Computed values

Task: estimate the PBE+D3(BJ) result for Ga2In2SSe3 (Cm).
Answer: a-axis lattice constant 16.32 Å, length of lattice vector b 3.837 Å, c lattice constant 6.689 Å, theoretical density 5.105 g/cm^3, average nearest-neighbour interatomic distance 2.481 Å and conventional unit-cell parameter β 97.85 deg

Task: estimate the PBE result for an ordered WGe0.5Si1.5(010) slab (Amm2) (6.9 Å slab).
Answer: average nearest-neighbour interatomic distance 2.544 Å, slab thickness d between the centres of the outermost atoms 5.200 Å and shortest nearest-neighbor distance 2.478 Å